Calculated properties

CdCl₂ (top)/SnSe₂ (bottom) bilayer with antiparallel alignment and AbC AcB stacking, site letters run upward, cations lowercase and anions uppercase, layers constrained to equal in-plane lattice constants by optB86b-vdW (remark: not checked against measurements) → electrostatic potential step (vacuum above minus below) 75.3 mV, interlayer shear mode of rigid layers 15.0 cm-1, interlayer breathing mode of rigid layers 29.0 cm-1